Calculated properties

compound, symmetry, system, functional, remark, result
NbMoPd4, Pmmm, "(110) surface, 9.0 Å film", PBEsol, -, mean density of states in a window of roughly ±0.2 eV centred on E_F 0.888 states/eV per atom
BaSrF2, R-3m, "(11-20) surface, 4.4 Å film", r2SCAN+SOC, "doubtful: the average over energy may be far from the value at the Fermi level itself, and can even change the other way", mean density of states in a window of roughly ±0.2 eV centred on E_F 0.420 states/eV per atom
Ru₂BaGe₂(100) slab, Fddd, slab thickness = 6.3 Å, r2SCAN+SOC, -, mean density of states in a window of roughly ±0.2 eV centred on E_F 0.685 states/eV per atom
AuCu3-type Pd₃Y(111) slab, -, slab thickness = 7.0 Å, MS1, -, mean density of states in a window of roughly ±0.2 eV centred on E_F 0.541 states/eV per atom
InCe₂, -, "thin film exposing the (11-20) face, ≈8 Å thick, Ce → La substitution at the outermost Ce sites", PBEsol, -, mean density of states in a window of roughly ±0.2 eV centred on E_F 2.640 states/eV per atom; near-E_F spin polarization 32.20 %; maximum local spin moment 0.757 μB
CrZrGe, P-62m, -, WC, -, mean density of states in a window of roughly ±0.2 eV centred on E_F 0.440 states/eV per atom; near-E_F spin polarization 10.58 %; maximum local spin moment 1.855 μB
L12 Fe3Ni, Pm-3m, "(111) surface, 4.0 Å film", PBEsol, -, mean density of states in a window of roughly ±0.2 eV centred on E_F 1.150 states/eV per atom; near-E_F spin polarization -71.70 %; maximum local spin moment 2.684 μB
Cu₂Pt₃Mo(101) slab, P4/mmm, slab thickness = 5.3 Å, optB88-vdW, -, mean density of states in a window of roughly ±0.2 eV centred on E_F 0.739 states/eV per atom